Simulation summary

CaSb<sub>2</sub>S<sub>3</sub>O in Cm, No. 8 / r2SCAN meta-GGA / formation energy -1.10 eV per atom
AlLa<sub>7</sub> in Fm-3m, No. 225 / r2SCAN meta-GGA / formation energy -0.06 eV per atom
ordered Mg<sub>0.5</sub>Zn<sub>0.5</sub>S in I4<sub>1</sub>/amd, No. 141 / DFT (PBEsol) / formation energy -1.02 eV per atom
MoWN2 in P-6m2 / PET-OMAD-S (machine-learned potential) / formation energy -0.22 eV per atom
ZrCdCs<sub>2</sub>O<sub>4</sub> in I-4, No. 82 / optB88-vdW / formation energy -2.32 eV per atom
WTi5 in C2/m / r2SCAN meta-GGA / formation energy 0.04 eV per atom
CdNiRhSc in F-43m, No. 216 / DFT (PBEsol) / formation energy -0.45 eV per atom
CsCl-type CoSc / DFT (PBEsol) / formation energy -0.37 eV per atom
Au3InSnBi in R3 / r²SCAN+SOC (remark: doubtful: it includes the strain energy of another functional's geometry) / formation energy -0.02 eV per atom
MoZr<sub>2</sub>TaP<sub>4</sub> in Pmm2, No. 25 / DFT-LDA / formation energy -1.07 eV per atom
Hg<sub>2</sub>MgS<sub>3</sub> in Cmc2<sub>1</sub>, No. 36 / DFT (PBEsol) / formation energy -0.60 eV per atom
Ba<sub>4</sub>P<sub>2</sub>S in Cmce, No. 64 / r²SCAN+D3(BJ)-ATM / formation energy -1.43 eV per atom
Al<sub>3</sub>Cu<sub>2</sub>CoCa<sub>3</sub>Sr<sub>3</sub> in Cm, No. 8 / SevenNet-0 (machine-learned potential) / formation energy -0.16 eV per atom
C<sub>3</sub>GeSi<sub>10</sub> in R3m, No. 160 / DFT-LDA (remark: doubtful: it includes the strain energy of another functional's geometry) / formation energy 0.38 eV per atom
SnCu<sub>4</sub>Te<sub>4</sub> in I-42m, No. 121 / DFT (PBEsol) / formation energy 0.04 eV per atom
PdV<sub>2</sub> in Fmmm, No. 69 / SCAN+rVV10 / formation energy -0.20 eV per atom
GaCsSbH in P3m1, No. 156 / r2SCAN meta-GGA / formation energy -0.43 eV per atom
SnSr<sub>2</sub>I<sub>6</sub> in C2/m, No. 12 / DFT-LDA (remark: doubtful: it includes the strain energy of another functional's geometry) / formation energy -1.62 eV per atom
SnHfS<sub>2</sub>Se<sub>2</sub> in Cm, No. 8 / GAM (remark: doubtful: it includes the strain energy of another functional's geometry) / formation energy -0.54 eV per atom
HgBe7S5Se3 in P3m1 / r2SCAN meta-GGA / formation energy -0.94 eV per atom
CoSi in Immm, No. 71 / MACE-MPA-0 (machine-learned potential) / formation energy -0.42 eV per atom [expt.: CoSi (P213): formation enthalpy -100.4 kJ/mol (298 K)]
Mg<sub>4</sub>S<sub>2</sub>SeTe in P4mm, No. 99 / DFT-LDA (remark: doubtful: it includes the strain energy of another functional's geometry) / formation energy -1.26 eV per atom
ThOHCl in R-3m, No. 166 / SevenNet-0+D3(BJ) (machine-learned potential) / formation energy -2.45 eV per atom
Sc<sub>4</sub>AsN<sub>3</sub> in Pm-3m, No. 221 / PET-OMAD-S (machine-learned potential) / formation energy -1.44 eV per atom